Calculated properties

| formula | symmetry | method | formation enthalpy [eV atom⁻¹] |
|---|---|---|---|
| TiV2C2 | R-3m | TPSS | -0.7 |